Relaxed structures from a DFT study of a Si dangling bond (backed by two Si and one O) near the interface of HfO2 on Si(001)

They can include metastable forms and reference structures, such as a clean host or a free molecule. Learned potentials proposed many of the starting structures, and made any amorphous part.

A reaction's end (H5Hf39O90Si104, charge -1), relaxed in r2SCAN:
238
Lattice="10.8885 0 0 0 10.8885 0 -0.3885 -0.5417 31.6355" pbc="T T T"
O 1.336 9.35 0.156
O 1.196 4.15 0.268
Si 7.638 8.384 0.381
Si 0.164 10.479 0.399
Si 5.36 10.714 0.428
Si 2.409 3.074 0.542
Si 10.871 5.189 0.649
Si 7.447 3.179 0.736
Si 5.832 4.975 0.721
Si 2.396 8.22 0.692
Si 1.238 1.314 1.681
Si 9.328 9.478 1.695
Si 6.537 1.337 1.845
Si 9.307 4.027 1.926
Si 3.978 4.107 1.929
Si 6.698 6.796 1.897
Si 3.932 9.503 1.883
Si 1.142 6.746 1.971
Si 8.015 -0.018 3.116
Si 2.554 0.016 3.184
Si 10.729 2.606 3.151
Si 5.287 8.126 3.236
Si 10.632 8.152 3.208
Si 5.221 2.659 3.29
Si 2.59 5.443 3.278
Si 8.055 5.472 3.301
Si 9.355 1.308 4.549
Si 1.195 4.017 4.542
Si 1.161 9.523 4.532
Si 6.67 9.517 4.54
Si 3.878 1.316 4.639
Si 6.632 4.064 4.585
Si 3.916 6.806 4.633
Si 9.388 6.804 4.665
Si 5.296 -0.04 5.936
Si 10.699 -0.033 5.929
Si 8.009 2.692 5.924
Si 10.764 5.401 5.946
Si 2.525 8.168 5.938
Si 2.529 2.696 5.967
Si 5.274 5.418 5.966
Si 7.993 8.17 5.958
Si 1.162 1.33 7.299
Si 6.647 1.332 7.311
Si 3.906 4.055 7.33
Si 9.375 4.052 7.292
Si 1.212 6.773 7.33
Si 6.641 6.797 7.305
Si 3.918 9.499 7.296
Si 9.359 9.508 7.329
Si 2.543 -0.025 8.629
Si 8.023 5.438 8.636
Si 7.997 -0.026 8.695
Si 5.278 2.689 8.68
Si 10.719 2.699 8.67
Si 2.567 5.417 8.712
Si 5.268 8.133 8.668
Si 10.72 8.14 8.678
Si 3.863 1.327 10.015
Si 9.367 1.35 10.038
Si 6.666 4.09 9.994
Si 9.358 6.784 10.044
Si 1.22 9.502 10.019
Si 6.613 9.491 10.047
Si 1.184 4.044 10.063
Si 3.946 6.776 10.065
Si 8.02 2.752 11.35
Si -0.125 -0.011 11.366
Si 5.209 -0.031 11.367
Si 2.542 2.672 11.425
Si 5.32 5.401 11.406
Si 10.724 5.427 11.41
Si 2.574 8.146 11.389
Si 7.963 8.108 11.399
Si 6.561 1.432 12.6
Si 9.38 9.501 12.649
Si 3.957 4.014 12.746
Si 1.274 6.749 12.749
Si 1.203 1.305 12.834
Si 9.371 4.059 12.79
Si 6.649 6.734 12.838
Si 3.905 9.475 12.807
Si 7.956 0.076 13.768
Si -0.167 8.127 13.964
Si 5.294 2.681 14.135
Si 2.679 5.398 14.094
Si 2.573 -0.042 14.206
Si -0.107 2.768 14.153
Si 8.008 5.345 14.215
Si 5.256 8.093 14.162
Si 8.948 1.68 15.1
Si 6.719 9.624 15.176
Si 9.498 6.743 15.4
Si 1.256 9.292 15.42
H 9.951 0.318 15.522
Si 1.343 4.09 15.522
Si 3.984 1.3 15.579
Si 6.604 4.001 15.621
Si 3.978 6.684 15.64
Si 8.139 8.313 16.399
Si 10.522 10.334 16.625
Si 0.362 5.853 16.706
Si 2.062 7.53 16.661
Si 5.563 -0.016 16.76
Si 7.637 2.311 16.866
Si 2.935 2.964 16.888
Si 5.167 5.188 17.09
O 9.242 9.4 17.225
O 7.01 7.627 17.314
O 6.615 1.105 17.407
O 4.054 4.006 17.61
O 10.601 0.403 17.958
H 8.38 2.857 18.027
H 2.238 8.027 18.044
O 5.006 9.867 17.966
O -0.017 5.41 18.221
O 2.366 2.337 18.3
O 5.756 5.751 18.529
Hf 5.975 7.99 18.988
Hf 9.205 10.241 19.279
Hf 0.985 1.397 19.431
O 7.694 9.001 19.392
O 1.666 10.297 19.525
O 3.914 7.888 19.578
Hf 3.674 9.995 19.687
O 10.559 2.834 19.762
O 8.576 6.161 19.842
O 8.074 0.908 19.875
O 4.309 1.067 19.924
Hf 10.109 4.862 19.949
O 5.956 3.018 20.025
Hf 3.916 3.178 20.141
O 10.094 8.76 20.286
Hf 6.816 4.969 20.416
O 2.465 4.567 20.467
O 8.49 3.782 20.636
O 5.472 9.749 20.631
O 6.508 7.142 20.727
O 10.474 0.383 20.756
Hf 6.23 0.918 20.756
O 2.061 1.97 21.049
O 4.802 5.073 21.028
Hf 3.332 6.625 21.12
Hf 8.37 7.857 21.153
Hf 9.201 2.019 21.36
O 0.336 5.281 21.534
Hf 0.845 9.59 21.458
O 1.506 7.654 21.562
O 2.936 10.077 21.622
O 7.617 9.904 21.879
O 7.305 1.953 22.171
O 4.015 2.902 22.205
Hf 1.663 3.813 22.264
O 4.411 7.675 22.324
O 9.129 6.362 22.41
O -0.23 2.83 22.544
O 6.887 4.959 22.476
O 5.236 0.499 22.637
Hf 3.192 0.885 22.714
Hf 5.69 9.125 22.733
O 10.176 8.745 22.839
O 3.026 5.444 22.921
Hf 0.154 6.772 22.985
Hf 5.004 4.535 23.193
O 7.402 7.971 23.237
O 1.059 -0.24 23.252
O 9.212 0.778 23.392
O 2.034 2.264 23.669
Hf 8.613 9.763 23.703
Hf 7.824 6.018 24.002
Hf 0.202 1.489 24.075
Hf 6.781 1.498 24.078
O 0.858 5.051 24.052
O 1.634 7.74 24.334
O 5.969 3.252 24.375
O 6.662 10.366 24.419
O 3.301 -0.238 24.476
O 5.716 5.997 24.505
O 4.961 8.597 24.747
O 9.932 6.666 24.831
Hf 2.613 6.001 24.937
O 3.654 4.247 25.081
O 8.539 4.428 25.205
Hf 1.658 9.592 25.247
O 0.245 2.87 25.531
O 5.131 1.348 25.594
O 8.853 9.625 25.697
O 0.726 0.413 25.786
O 7.988 1.523 25.759
Hf 10.511 4.816 25.758
O 7.647 7.051 25.833
Hf 4.783 10.284 25.881
Hf 5.671 7.263 26.086
Hf 4.377 3.005 26.397
O 1.408 5.669 26.539
O 3.657 6.838 26.483
Hf 9.408 7.782 26.56
O 0.345 8.723 26.717
Hf 7.798 3.294 26.843
O 3.053 9.501 26.774
O 5.938 4.191 26.888
O 6.228 9.208 27.043
Hf 8.006 -0.128 27.304
O 2.507 2.701 27.34
Hf 0.479 1.835 27.351
O 9.775 3.391 27.351
O 9.891 6.003 27.505
O 4.497 0.331 27.938
O 9.819 0.504 27.857
O 7.101 1.708 28.02
Hf 2.334 6.674 28.111
O 6.116 6.738 28.107
O 8.898 8.906 28.209
O 1.435 0.229 28.544
O 7.826 4.333 28.737
O 3.675 5.293 28.676
Hf -0.07 9.729 28.684
O 4.734 2.957 28.764
Hf 3.124 9.938 28.796
Hf 5.855 4.894 28.878
Hf 10.09 4.635 29.016
O 1.64 8.468 28.987
O 0.529 2.982 29.087
O 6.937 -0.439 29.185
Hf 2.505 3.625 29.156
O 1.201 5.374 29.176
O 4.378 8.449 29.236
Hf 6.363 8.484 29.176
Hf 5.637 1.171 29.278
O 7.488 7.363 30.487
O 10.218 10.24 30.514
O 4.432 -0.027 30.646
O 2.779 2.433 30.739
O 5.369 4.868 30.796
H 7.261 2.296 30.888
O 9.777 5.12 30.911
H 2.659 7 31.171
O 6.087 9.022 31.574

A reaction's end (H5Hf39O90Si104, charge -1), relaxed in r2SCAN:
238
Lattice="10.8885 0 0 0 10.8885 0 -0.3885 -0.5417 31.6355" pbc="T T T"
O 1.339 9.353 0.158
O 1.191 4.152 0.28
Si 7.648 8.393 0.385
Si 0.165 10.479 0.39
Si 5.38 10.729 0.432
Si 2.406 3.076 0.542
Si 10.867 5.194 0.644
Si 7.452 3.183 0.738
Si 5.835 4.978 0.719
Si 2.403 8.224 0.684
Si 1.235 1.316 1.673
Si 9.335 9.483 1.696
Si 6.546 1.347 1.855
Si 9.306 4.034 1.927
Si 3.979 4.11 1.924
Si 6.699 6.802 1.892
Si 3.938 9.511 1.872
Si 1.143 6.753 1.961
Si 8.022 -0.013 3.115
Si 10.728 2.608 3.143
Si 2.554 0.02 3.17
Si 5.285 8.132 3.224
Si 10.635 8.157 3.201
Si 5.221 2.667 3.286
Si 2.589 5.448 3.267
Si 8.052 5.478 3.295
Si 9.359 1.311 4.545
Si 1.193 4.022 4.528
Si 1.161 9.53 4.52
Si 6.668 9.522 4.527
Si 3.874 1.322 4.626
Si 6.629 4.072 4.577
Si 3.913 6.813 4.62
Si 9.385 6.811 4.654
Si 5.291 -0.036 5.919
Si 10.702 -0.03 5.926
Si 8.005 2.695 5.909
Si 10.759 5.405 5.929
Si 2.52 8.175 5.921
Si 7.988 8.175 5.946
Si 2.525 2.701 5.953
Si 5.268 5.425 5.953
Si 1.162 1.34 7.293
Si 6.639 1.337 7.29
Si 3.9 4.062 7.313
Si 9.367 4.059 7.27
Si 1.202 6.781 7.308
Si 6.632 6.803 7.292
Si 3.909 9.508 7.276
Si 9.351 9.512 7.316
Si 2.549 -0.013 8.623
Si 8.01 5.435 8.616
Si 5.252 8.142 8.647
Si 7.987 -0.019 8.677
Si 5.272 2.695 8.659
Si 10.707 2.708 8.653
Si 2.554 5.425 8.688
Si 10.709 8.138 8.663
Si 3.881 1.334 10.013
Si 9.355 1.359 10.021
Si 1.176 4.052 10.039
Si 6.653 4.09 9.98
Si 3.93 6.782 10.043
Si 9.35 6.765 10.024
Si 1.206 9.513 9.99
Si 6.595 9.5 10.023
Si -0.134 0.005 11.346
Si 5.221 -0.025 11.382
Si 2.537 2.686 11.404
Si 8.004 2.755 11.355
Si 5.297 5.4 11.385
Si 10.715 5.418 11.405
Si 7.939 8.098 11.362
Si 2.554 8.16 11.365
Si 6.563 1.438 12.644
Si 9.346 9.507 12.59
Si 3.929 4.04 12.741
Si 1.235 6.778 12.726
Si 1.187 1.336 12.809
Si 9.362 4.063 12.793
Si 6.618 6.737 12.807
Si 3.869 9.5 12.784
Si 7.982 0.06 13.82
Si 10.681 8.156 13.957
Si 2.633 5.427 14.103
Si 5.208 8.1 14.131
Si 2.541 -0.022 14.204
Si 5.243 2.689 14.164
Si -0.125 2.753 14.185
Si 7.988 5.37 14.201
Si 6.666 9.605 15.15
Si 9.241 1.338 15.31
Si 9.458 6.77 15.404
Si 1.106 9.431 15.429
Si 1.328 4.096 15.536
Si 3.914 1.315 15.611
Si 6.581 4.034 15.603
Si 3.921 6.744 15.627
Si 8.094 8.341 16.421
Si 1.979 7.633 16.648
Si 10.308 10.602 16.561
Si 0.341 5.877 16.7
Si 5.535 -0.003 16.751
Si 7.67 2.306 16.785
Si 2.736 2.832 17.012
H 1.403 1.763 17.052
Si 5.092 5.183 17.082
O 9.154 9.474 17.186
O 6.628 1.117 17.319
O 6.966 7.642 17.318
O 3.972 4.031 17.43
H 8.369 2.85 17.977
O 5.009 9.908 17.982
O 10.522 0.375 18.053
H 2.161 8.063 18.053
O -0.002 5.435 18.218
O 5.703 5.737 18.515
O 2.686 2.489 18.655
Hf 5.964 7.961 19.028
Hf 1.053 1.422 19.293
Hf 9.222 10.214 19.314
O 7.705 8.955 19.412
O 1.712 10.338 19.486
O 3.902 7.874 19.58
O 10.62 2.831 19.743
Hf 3.693 9.989 19.717
O 8.596 6.133 19.842
O 8.096 0.891 19.871
O 5.998 3.006 20.014
Hf 10.14 4.843 19.951
O 4.361 1.019 20.085
Hf 3.97 3.167 20.211
O 10.119 8.722 20.299
Hf 6.838 4.923 20.43
O 2.508 4.588 20.526
O 8.534 3.757 20.636
O 5.494 9.674 20.648
O 10.515 0.371 20.749
O 6.524 7.087 20.727
Hf 6.286 0.832 20.812
O 2.05 1.945 21.089
O 4.842 5.056 21.072
Hf 3.33 6.597 21.134
Hf 8.384 7.819 21.145
Hf 9.248 1.993 21.35
O 0.348 5.261 21.542
Hf 0.852 9.602 21.457
O 1.518 7.644 21.568
O 2.931 10.043 21.634
O 7.608 9.939 21.891
O 7.343 1.933 22.182
O 4.045 2.879 22.27
Hf 1.673 3.78 22.271
O 4.428 7.648 22.334
O 9.148 6.346 22.414
O 6.925 4.926 22.49
O -0.219 2.818 22.561
O 5.261 0.459 22.679
Hf 3.204 0.885 22.687
O 10.186 8.735 22.84
Hf 5.689 9.095 22.759
O 3.05 5.431 22.947
Hf 0.174 6.765 22.982
Hf 5.032 4.523 23.217
O 7.416 7.963 23.218
O 1.064 -0.27 23.273
O 9.244 0.752 23.391
O 2.053 2.237 23.696
Hf 8.627 9.752 23.701
Hf 7.844 6.01 24.003
Hf 0.22 1.471 24.084
Hf 6.789 1.485 24.079
O 0.869 5.04 24.059
O 1.646 7.723 24.344
O 6.027 3.254 24.41
O 3.311 -0.263 24.473
O 5.738 5.991 24.511
O 6.684 10.351 24.47
O 9.944 6.659 24.833
O 4.97 8.578 24.756
Hf 2.623 5.984 24.94
O 3.676 4.232 25.098
O 8.552 4.428 25.208
Hf 1.673 9.585 25.233
O 0.25 2.857 25.54
O 5.127 1.345 25.582
O 8.889 9.619 25.695
O 0.741 0.399 25.802
O 8.012 1.516 25.754
Hf 10.521 4.803 25.756
O 7.657 7.054 25.831
Hf 4.798 10.279 25.87
Hf 5.679 7.249 26.096
Hf 4.379 2.987 26.413
O 1.413 5.645 26.545
O 3.663 6.823 26.492
Hf 9.422 7.773 26.556
O 0.362 8.704 26.735
Hf 7.792 3.291 26.822
O 3.068 9.483 26.774
O 5.932 4.192 26.898
O 6.238 9.199 27.05
Hf 8.014 -0.132 27.283
O 2.506 2.694 27.349
Hf 0.477 1.825 27.355
O 9.766 3.376 27.353
O 9.896 5.991 27.505
O 4.5 0.335 27.927
O 9.823 0.491 27.86
O 7.095 1.705 27.997
Hf 2.32 6.659 28.105
O 6.12 6.735 28.116
O 8.899 8.893 28.207
O 1.439 0.218 28.553
O 7.825 4.328 28.736
O 3.668 5.294 28.69
Hf -0.064 9.716 28.675
O 4.733 2.957 28.775
Hf 3.13 9.925 28.773
Hf 5.857 4.89 28.877
Hf 10.077 4.622 29.01
O 1.657 8.456 28.996
O 0.524 2.974 29.092
O 6.954 -0.432 29.182
Hf 2.499 3.623 29.157
O 1.192 5.365 29.184
Hf 6.393 8.491 29.166
Hf 5.642 1.167 29.266
O 4.417 8.485 29.271
O 7.505 7.371 30.497
O 10.212 10.23 30.509
O 4.463 0.008 30.666
O 2.773 2.434 30.744
O 5.372 4.87 30.8
H 7.278 2.298 30.896
O 9.766 5.115 30.911
H 2.664 6.997 31.168
O 6.111 9.04 31.599

A reaction's end (H5Hf39O90Si104, charge -1), relaxed in r2SCAN:
238
Lattice="10.8885 0 0 0 10.8885 0 -0.3885 -0.5417 31.6355" pbc="T T T"
O 1.355 9.361 0.15
O 1.211 4.161 0.266
Si 7.652 8.387 0.379
Si 0.175 10.481 0.396
Si 5.379 10.721 0.43
Si 2.417 3.076 0.543
Si -0.007 5.195 0.647
Si 7.464 3.183 0.732
Si 5.846 4.976 0.717
Si 2.412 8.228 0.686
Si 1.248 1.318 1.676
Si 9.343 9.479 1.691
Si 6.556 1.344 1.844
Si 9.321 4.031 1.924
Si 3.992 4.108 1.923
Si 6.711 6.798 1.891
Si 3.947 9.508 1.879
Si 1.155 6.755 1.962
Si 8.034 -0.014 3.108
Si 10.744 2.61 3.144
Si 2.568 0.022 3.175
Si 5.301 8.13 3.227
Si 10.645 8.157 3.202
Si 5.236 2.664 3.284
Si 2.604 5.45 3.266
Si 8.068 5.477 3.294
Si 9.374 1.309 4.539
Si 1.211 4.023 4.53
Si 1.175 9.529 4.522
Si 6.687 9.522 4.529
Si 3.891 1.322 4.63
Si 6.646 4.07 4.577
Si 3.93 6.811 4.622
Si 9.401 6.809 4.657
Si 5.309 -0.036 5.923
Si 10.716 -0.028 5.924
Si 8.027 2.693 5.907
Si 10.78 5.406 5.933
Si 2.539 8.175 5.923
Si 2.545 2.704 5.958
Si 5.287 5.425 5.956
Si 8.007 8.175 5.95
Si 1.179 1.34 7.291
Si 6.664 1.336 7.29
Si 3.923 4.063 7.32
Si 9.39 4.055 7.271
Si 1.226 6.782 7.313
Si 6.652 6.803 7.296
Si 3.93 9.505 7.28
Si 9.373 9.515 7.318
Si 2.568 -0.013 8.616
Si 8.037 5.436 8.613
Si 8.003 -0.025 8.679
Si 5.307 2.7 8.656
Si 10.728 2.706 8.655
Si 2.58 5.428 8.696
Si 5.274 8.141 8.656
Si 10.738 8.148 8.662
Si 3.909 1.332 9.993
Si 9.371 1.351 10.018
Si 1.198 4.056 10.041
Si 6.684 4.102 9.987
Si 9.374 6.776 10.013
Si 1.244 9.513 10.001
Si 6.619 9.498 10.039
Si 3.956 6.782 10.058
Si -0.122 -0.003 11.338
Si 8.034 2.751 11.349
Si 5.226 -0.028 11.378
Si 2.583 2.693 11.381
Si 5.337 5.412 11.402
Si 10.746 5.443 11.393
Si 7.961 8.082 11.367
Si 2.593 8.165 11.387
Si 6.568 1.444 12.615
Si 9.375 9.483 12.582
Si 3.969 4.037 12.741
Si 1.271 6.78 12.74
Si 1.246 1.321 12.753
Si 9.381 4.096 12.761
Si 3.918 9.488 12.825
Si 6.653 6.736 12.852
Si 7.941 0.004 13.708
Si 0.082 2.911 14.012
Si 10.7 8.137 13.956
Si 5.269 2.685 14.15
Si 2.716 5.462 14.091
Si 2.54 -0.029 14.178
Si 8.017 5.341 14.22
Si 5.286 8.128 14.214
H 10.032 2.088 14.999
Si 6.762 9.664 15.246
Si 9.492 6.733 15.398
Si 1.124 9.433 15.409
Si 1.4 4.171 15.52
Si 8.824 0.946 15.562
Si 3.926 1.29 15.561
Si 6.601 4.003 15.623
Si 3.953 6.748 15.661
Si 8.172 8.293 16.449
Si 2.004 7.645 16.637
Si 10.311 10.492 16.594
Si 0.366 5.897 16.706
Si 5.478 0.004 16.782
Si 7.519 2.255 16.915
Si 2.926 2.968 16.886
Si 5.148 5.197 17.096
O 6.993 7.626 17.319
O 9.345 9.251 17.305
O 6.329 1.239 17.513
O 4.055 3.999 17.604
O 10.588 0.388 18.027
H 8.312 2.794 18.045
H 2.201 8.118 18.027
O 4.953 9.841 17.961
O -0.016 5.413 18.209
O 2.341 2.34 18.29
O 5.745 5.746 18.532
Hf 5.964 7.989 18.998
Hf 9.223 10.2 19.309
Hf 0.98 1.382 19.438
O 7.691 8.976 19.406
O 3.897 7.871 19.585
O 1.655 10.282 19.558
Hf 3.659 9.977 19.702
O 10.561 2.828 19.772
O 8.568 6.146 19.85
O 8.073 0.88 19.87
O 4.285 1.053 19.94
Hf 10.107 4.854 19.94
O 5.947 3.004 20.033
Hf 3.908 3.165 20.158
O 10.09 8.729 20.342
Hf 6.81 4.955 20.418
O 2.457 4.557 20.474
O 8.486 3.769 20.621
O 5.472 9.734 20.622
Hf 6.224 0.912 20.738
O 6.492 7.122 20.728
O 10.474 0.37 20.784
O 4.795 5.056 21.035
O 2.058 1.966 21.059
Hf 3.327 6.612 21.13
Hf 8.347 7.836 21.168
Hf 9.196 2.007 21.353
O 0.321 5.272 21.535
Hf 0.846 9.579 21.485
O 1.507 7.641 21.581
O 2.941 10.06 21.646
O 7.615 9.883 21.889
O 7.302 1.939 22.156
O 4.018 2.888 22.216
Hf 1.647 3.804 22.268
O 4.41 7.662 22.329
O 9.125 6.358 22.425
O 6.886 4.956 22.473
O 5.239 0.488 22.633
O -0.244 2.82 22.552
Hf 3.192 0.881 22.72
Hf 5.681 9.121 22.736
O 3.023 5.426 22.929
O 10.19 8.742 22.891
Hf 0.149 6.764 22.995
Hf 5.007 4.521 23.198
O 7.39 7.958 23.247
O 1.062 -0.244 23.267
O 9.195 0.77 23.408
O 2.025 2.259 23.673
Hf 8.609 9.749 23.712
Hf 7.817 6.006 24.01
Hf 0.194 1.481 24.08
Hf 6.788 1.488 24.067
O 0.852 5.041 24.055
O 1.639 7.726 24.347
O 6.003 3.249 24.362
O 6.649 10.358 24.431
O 3.298 -0.24 24.483
O 5.708 5.987 24.509
O 4.95 8.59 24.75
O 9.928 6.655 24.842
Hf 2.613 5.983 24.94
O 3.66 4.226 25.09
O 8.537 4.418 25.207
Hf 1.656 9.583 25.249
O 0.24 2.86 25.537
O 5.126 1.354 25.585
O 8.842 9.614 25.707
O 0.72 0.403 25.794
O 7.983 1.511 25.765
Hf 10.506 4.805 25.763
O 7.639 7.039 25.841
Hf 4.789 10.285 25.875
Hf 5.661 7.258 26.088
Hf 4.363 2.987 26.419
O 1.404 5.649 26.541
O 3.652 6.823 26.489
Hf 9.4 7.773 26.564
O 0.34 8.713 26.722
Hf 7.787 3.285 26.837
O 3.056 9.489 26.773
O 5.927 4.181 26.888
O 6.224 9.204 27.045
Hf 8.001 -0.131 27.306
Hf 0.469 1.825 27.357
O 2.493 2.693 27.351
O 9.763 3.38 27.354
O 9.887 5.993 27.509
O 4.49 0.335 27.931
O 9.814 0.493 27.863
O 7.096 1.707 28.022
Hf 2.318 6.659 28.109
O 6.105 6.735 28.11
O 8.891 8.895 28.217
O 1.43 0.219 28.547
O 7.819 4.331 28.736
O 3.662 5.288 28.686
Hf -0.074 9.719 28.684
O 4.724 2.954 28.766
Hf 3.122 9.928 28.784
Hf 5.847 4.89 28.874
Hf 10.072 4.624 29.017
O 1.642 8.457 28.985
O 0.515 2.973 29.095
O 6.935 -0.439 29.184
Hf 2.488 3.62 29.164
O 1.186 5.365 29.18
Hf 6.372 8.482 29.175
Hf 5.629 1.169 29.277
O 4.391 8.466 29.256
O 7.499 7.363 30.487
O 10.216 10.236 30.514
O 4.448 -0.012 30.657
O 2.78 2.425 30.739
O 5.375 4.869 30.795
H 7.282 2.3 30.887
O 9.774 5.118 30.915
H 2.675 7.007 31.166
O 6.105 9.028 31.579

A reaction's end (H5Hf39O90Si104, charge -1), relaxed in r2SCAN:
238
Lattice="10.8885 0 0 0 10.8885 0 -0.3885 -0.5417 31.6355" pbc="T T T"
O 1.351 9.351 0.155
O 1.202 4.148 0.274
Si 7.653 8.386 0.382
Si 0.174 10.475 0.393
Si 5.383 10.722 0.435
Si 2.415 3.071 0.538
Si 10.877 5.189 0.646
Si 7.462 3.179 0.736
Si 5.843 4.972 0.718
Si 2.411 8.22 0.685
Si 1.246 1.312 1.674
Si 9.343 9.476 1.693
Si 6.556 1.34 1.852
Si 9.317 4.027 1.927
Si 3.988 4.103 1.922
Si 6.709 6.795 1.891
Si 3.946 9.504 1.877
Si 1.154 6.747 1.962
Si 8.033 -0.021 3.114
Si 10.741 2.602 3.146
Si 2.564 0.016 3.174
Si 5.297 8.125 3.227
Si 10.644 8.15 3.201
Si 5.232 2.661 3.285
Si 2.6 5.441 3.268
Si 8.063 5.473 3.295
Si 9.372 1.302 4.546
Si 1.206 4.015 4.531
Si 1.171 9.523 4.521
Si 6.681 9.514 4.53
Si 3.888 1.316 4.628
Si 6.641 4.066 4.576
Si 3.925 6.804 4.622
Si 9.396 6.804 4.656
Si 5.305 -0.042 5.921
Si 10.715 -0.039 5.93
Si 8.018 2.689 5.907
Si 10.771 5.398 5.93
Si 2.533 8.168 5.922
Si 2.539 2.695 5.958
Si 5.282 5.417 5.957
Si 8.002 8.168 5.95
Si 1.177 1.331 7.297
Si 6.655 1.332 7.291
Si 9.38 4.05 7.272
Si 3.914 4.055 7.32
Si 1.216 6.773 7.309
Si 6.647 6.795 7.296
Si 3.923 9.5 7.277
Si 9.366 9.503 7.323
Si 2.566 -0.024 8.627
Si 8.026 5.425 8.621
Si 5.267 8.137 8.65
Si 8.003 -0.022 8.681
Si 5.291 2.686 8.664
Si 10.722 2.7 8.655
Si 2.567 5.421 8.693
Si 10.725 8.126 8.669
Si 3.901 1.322 10.016
Si 9.374 1.353 10.027
Si 1.187 4.046 10.042
Si 6.673 4.079 9.987
Si 3.946 6.777 10.046
Si 9.366 6.753 10.031
Si 1.225 9.5 9.996
Si 6.612 9.498 10.024
Si -0.115 -0.007 11.349
Si 5.243 -0.031 11.394
Si 2.554 2.678 11.398
Si 8.028 2.748 11.366
Si 5.316 5.396 11.385
Si 10.725 5.402 11.419
Si 7.956 8.095 11.359
Si 2.575 8.151 11.377
Si 9.361 9.499 12.593
Si 6.594 1.426 12.655
Si 3.949 4.027 12.733
Si 1.251 6.766 12.733
Si 1.208 1.33 12.804
Si 9.373 4.056 12.823
Si 6.64 6.734 12.803
Si 3.894 9.489 12.802
Si 8.009 0.045 13.835
Si 10.695 8.146 13.96
Si 2.655 5.405 14.105
Si 5.235 8.083 14.145
Si 2.564 -0.018 14.207
Si -0.125 2.702 14.196
Si 5.279 2.706 14.157
Si 7.984 5.372 14.216
Si 6.686 9.597 15.159
Si 9.225 1.335 15.347
Si 9.478 6.754 15.411
Si 1.129 9.426 15.422
Si 1.315 4.085 15.529
Si 3.998 1.297 15.595
Si 6.613 4.019 15.621
Si 3.932 6.725 15.64
Si 8.128 8.339 16.419
Si 10.327 10.602 16.541
H 9.055 3.647 16.64
Si 1.993 7.628 16.648
Si 0.352 5.871 16.719
Si 5.648 0.034 16.787
Si 7.908 2.542 16.887
Si 2.931 2.965 16.898
Si 5.161 5.199 17.096
O 9.194 9.475 17.199
O 6.74 1.122 17.292
O 7.001 7.644 17.326
O 4.043 4.022 17.599
O 10.601 0.418 18.016
H 2.185 8.073 18.048
O 5.05 9.901 17.983
O 2.37 2.343 18.313
H 8.009 2.788 18.339
O 0.05 5.478 18.259
O 5.747 5.76 18.531
Hf 5.979 8.007 19.006
Hf 9.219 10.24 19.286
Hf 0.987 1.394 19.444
O 7.71 8.989 19.407
O 1.68 10.298 19.534
O 3.911 7.894 19.571
Hf 3.687 10.005 19.683
O 10.568 2.838 19.782
O 8.577 6.155 19.841
O 8.085 0.886 19.921
O 4.308 1.071 19.937
Hf 10.114 4.857 19.94
O 5.954 3.012 20.065
Hf 3.916 3.177 20.161
O 10.107 8.756 20.292
Hf 6.824 4.963 20.42
O 2.466 4.568 20.478
O 5.477 9.745 20.638
O 8.499 3.787 20.667
O 6.513 7.139 20.737
O 10.492 0.381 20.777
Hf 6.235 0.928 20.763
O 4.804 5.073 21.031
O 2.069 1.973 21.064
Hf 3.333 6.624 21.117
Hf 8.377 7.854 21.157
Hf 9.206 2.02 21.373
O 0.327 5.272 21.536
Hf 0.855 9.586 21.46
O 1.509 7.647 21.568
O 2.944 10.077 21.627
O 7.614 9.889 21.897
O 7.31 1.955 22.186
O 4.018 2.902 22.221
Hf 1.659 3.809 22.271
O 4.412 7.671 22.323
O 9.128 6.356 22.416
O 6.885 4.957 22.481
O 5.242 0.5 22.645
O -0.225 2.825 22.564
Hf 3.199 0.883 22.718
Hf 5.693 9.118 22.735
O 10.173 8.738 22.842
O 3.028 5.444 22.923
Hf 0.151 6.766 22.983
Hf 5.005 4.533 23.196
O 1.063 -0.257 23.267
O 7.401 7.962 23.254
O 9.216 0.77 23.402
O 2.038 2.255 23.68
Hf 8.615 9.756 23.708
Hf 7.822 6.014 24.004
Hf 0.207 1.479 24.081
Hf 6.778 1.495 24.083
O 0.858 5.047 24.053
O 1.632 7.735 24.338
O 5.969 3.251 24.389
O 6.658 10.363 24.436
O 3.305 -0.247 24.48
O 5.712 5.991 24.511
O 9.931 6.66 24.835
O 4.96 8.587 24.752
Hf 2.613 5.998 24.934
O 3.649 4.242 25.081
O 8.54 4.42 25.206
Hf 1.662 9.587 25.243
O 0.245 2.862 25.537
O 5.126 1.344 25.595
O 8.853 9.617 25.704
O 0.731 0.404 25.797
O 7.988 1.518 25.765
Hf 10.51 4.806 25.756
O 7.645 7.036 25.846
Hf 4.793 10.278 25.877
Hf 5.668 7.255 26.089
Hf 4.376 3.003 26.393
O 1.405 5.657 26.537
O 3.654 6.828 26.488
Hf 9.405 7.774 26.561
O 0.346 8.713 26.724
Hf 7.794 3.292 26.84
O 3.059 9.487 26.775
O 5.934 4.192 26.89
O 6.232 9.203 27.048
Hf 8.007 -0.129 27.303
O 2.505 2.696 27.34
Hf 0.478 1.828 27.354
O 9.77 3.381 27.355
O 9.892 5.993 27.507
O 4.497 0.327 27.936
O 9.821 0.495 27.86
O 7.101 1.709 28.021
Hf 2.319 6.66 28.104
O 6.107 6.737 28.115
O 8.896 8.896 28.214
O 1.436 0.22 28.549
O 7.823 4.333 28.739
O 3.668 5.292 28.682
Hf -0.069 9.719 28.677
O 4.73 2.956 28.767
Hf 3.125 9.926 28.781
Hf 5.851 4.892 28.876
Hf 10.083 4.625 29.014
O 1.647 8.456 28.988
O 0.527 2.973 29.091
O 6.944 -0.436 29.186
Hf 2.503 3.619 29.153
O 1.194 5.364 29.179
Hf 6.381 8.486 29.172
Hf 5.634 1.17 29.273
O 4.403 8.475 29.268
O 7.502 7.364 30.491
O 10.219 10.23 30.512
O 4.458 -0.002 30.668
O 2.781 2.428 30.738
O 5.372 4.866 30.798
H 7.287 2.295 30.893
O 9.774 5.113 30.914
H 2.673 6.999 31.165
O 6.111 9.03 31.591
